Calculated properties

| crystal | case | method | remark | result |
|---|---|---|---|---|
| SiI₃N(CH₃)₂* → SiI₂N(CH₃)₂* + I* on the Mo/Si-terminated (110) surface of tetragonal MoSi₂ | - | harmonic transition-state theory on rev-vdW-DF2 | this method missed its lab check on barriers; an adsorbate has partly split; only an estimate, as no saddle converged; further bonds break past the saddle | log10 of the site-normalized backward rate constant in s⁻¹ at unit coverages, 300 °C 1.1 |
| CH₂C(ads) → CH₂(ads) + C(ads) on mixed-terminated (Al/Co) CoAl(110) | - | harmonic transition-state theory on r²SCAN+rVV10//rev-vdW-DF2 | the same calculation in rev-vdW-DF2 missed its lab check on barriers; the slab's lower magnetic state isn't used | log10 of the site-normalized backward rate constant in s⁻¹ at unit coverages, 300 °C -2.5 |
| reaction Ru(CO)2* → Ru(CO)* + CO* on Ru/Si-terminated CsCl-type RuSi(110) precovered with 8.2 SiCl per nm² | 0.97 nm² cell | harmonic transition-state theory on rev-vdW-DF2 | this method missed its lab check on clean surfaces' barriers; the layer rearranges into a higher form than its reference, and a lower one may exist; the layer rearranges into a lower form than its reference; the layer has a lower arrangement that the search missed; the barrier may be too high, as the path starts above the reactants' lowest state; the surface itself rearranges; the search may have missed a lower arrangement of the layer; the layer is metastable; no saddle was found on the path | log10 of the site-normalized backward rate constant in s⁻¹ at unit coverages, 300 °C -18.6 |
| HCOOH(ads) → COOH(ads) + H(ads) on Mo(321) at a Cl precoverage of 7.2 nm⁻² | 1.11 nm² cell | harmonic transition-state theory on RPBE//rev-vdW-DF2 | the barrier may be too high, as the path starts above the reactants' lowest state | log10 of the site-normalized backward rate constant in s⁻¹ at unit coverages, 300 °C 3.6 |
| SiH₃OC(CH₃)(CHC(CH₃)(O))* → acac* + SiH₃* step on NiSi(010) (Ni/Si termination, axes b < a < c) | acac: acetylacetonate | harmonic transition-state theory on optB88-vdW//rev-vdW-DF2 | the same calculation in rev-vdW-DF2 missed its lab check on barriers; a pose with a barely broken bond is lower | log10 of the site-normalized backward rate constant in s⁻¹ at unit coverages, 300 °C 3.2 |
| reaction Si2H6* → 2 SiH3* on Co/Si-terminated CoSi(100) precovered with 0.6 iPr-dad per nm² | 1.56 nm² cell, iPr-dad: 1,4-diisopropyl-1,4-diazabutadiene | harmonic transition-state theory on r²SCAN+rVV10//rev-vdW-DF2 | the same calculation in rev-vdW-DF2 missed its lab check on clean surfaces' barriers; the energy of spin polarization is rev-vdW-DF2's; the slab's lower magnetic state isn't used | log10 of the site-normalized backward rate constant in s⁻¹ at unit coverages, 300 °C -0.4 |
| the reaction RuCl2(CO)3* + AlH2* → RuCl(CO)3* + AlH2Cl* on Ru(0001) | - | harmonic transition-state theory on RPBE//rev-vdW-DF2 | a ligand is bound by another atom than usual; the barrier may be too low, as DFT didn't follow the whole path | log10 of the site-normalized backward rate constant in s⁻¹ at unit coverages, 300 °C 0.8 |
| reaction Al(hfac)* → Al* + hfac* on Al/Cu-terminated θ-CuAl2(101) | hfac: hexafluoroacetylacetonate | harmonic transition-state theory on optB88-vdW//rev-vdW-DF2 | the same calculation in rev-vdW-DF2 missed its lab check on barriers; the surface itself rearranges; a much lower path may exist | log10 of the site-normalized backward rate constant in s⁻¹ at unit coverages, 300 °C 6.9 |
| decomposition of surface-bound Ir(cyclo-C(CH₂)CHCHCHCH) to adsorbed Ir and adsorbed cyclo-C(CH₂)CHCHCHCH on iridium (100) | - | harmonic transition-state theory on RPBE//rev-vdW-DF2 | - | log10 of the site-normalized backward rate constant in s⁻¹ at unit coverages, 300 °C -0.5 |
| CH₃CHCH₂* ⟶ CH₂CHCH₂* + H* on a 15.8 nm⁻² Si-precovered, Si-terminated PtSi(011) surface (b < a < c) | 1.58 nm² cell | harmonic transition-state theory on rev-vdW-DF2 | this method missed its lab check on clean surfaces' barriers; the surface itself rearranges; the layer rearranges into a lower form than its reference; an adsorbed state may be short-lived; the barrier may be too high, as the path starts above the reactants' lowest state; the search may have missed a lower arrangement of the layer | log10 of the site-normalized backward rate constant in s⁻¹ at unit coverages, 300 °C -1.2 |
| the reaction SiH3Cl* → SiH3* + Cl* on Si-terminated C54-TiSi2(111) precovered with 3.7 N(CH3)2 per nm² | 1.36 nm² cell | harmonic transition-state theory on rev-vdW-DF2 | this method missed its lab check on clean surfaces' barriers; the layer rearranges into a higher form than its reference, and a lower one may exist | log10 of the site-normalized backward rate constant in s⁻¹ at unit coverages, 300 °C 4.2; log10 of the reactive sticking coefficient at 300 °C, neglecting site blocking by the layer -8.2 |
| reaction Hf(CH3O)(MeCp)2(NH2)* → Hf(CH3OH)(MeCp)2(NH)* on Hf/N-terminated HfN(100) | - | harmonic transition-state theory on optB88-vdW//rev-vdW-DF2 | the same calculation in rev-vdW-DF2 missed its lab check on barriers; a pose with a barely broken bond is lower; the barrier may be far too high, as the path may not begin at the reactant's lowest pose | 300 °C reverse rate constant, log10(k/s⁻¹) 5.2 |
| *Mo(NH₂)(HI)I₂ → *Mo(NH₂)I₂ + *HI on β-Mo₂N(001) (Mo/N-terminated) | - | harmonic transition-state theory on optB88-vdW//rev-vdW-DF2 | the same calculation in rev-vdW-DF2 missed its lab check on barriers; the program warned about an electronic state | log10 of the site-normalized backward rate constant in s⁻¹ at unit coverages, 300 °C 7.8 |
| dissociation of adsorbed SiHBr₂ into SiHBr* and Br* on Si-terminated t-WSi₂(112) (tetragonal) | - | harmonic transition-state theory on r²SCAN+rVV10//rev-vdW-DF2 | the same calculation in rev-vdW-DF2 missed its lab check on barriers; the surface itself rearranges; no saddle, as the path falls straight to the products | log10 of the site-normalized backward rate constant in s⁻¹ at unit coverages, 300 °C 6.0 |
| SiCl₃OC(CH₃)(CHC(CH₃)(O))(ads) → acac(ads) + SiCl₃(ads) on ScSi(010) with Sc/Si termination (axes c < a < b) | acac: acetylacetonate | harmonic transition-state theory on r²SCAN+rVV10//rev-vdW-DF2 | the same calculation in rev-vdW-DF2 missed its lab check on barriers; the path may rise further; it probably has a faster way to split; only an estimate, as no saddle converged | log10 of the site-normalized backward rate constant in s⁻¹ at unit coverages, 300 °C -3.3; base-10 logarithm of the reactive sticking coefficient at 300 °C 0.0 |
| reaction TiCpCl3* + SiCl3* → TiCpCl2* + SiCl4* on Si/Ti-terminated Ti5Si3(0001) | - | harmonic transition-state theory on rev-vdW-DF2 | this method missed its lab check on barriers; the program warned about an electronic state; an adsorbate's ring lies on the surface, and has nearly left its metal; close to its periodic image, so may depend on the cell's size; only an estimate, as no saddle converged | log10 of the site-normalized backward rate constant in s⁻¹ at unit coverages, 300 °C -4.6 |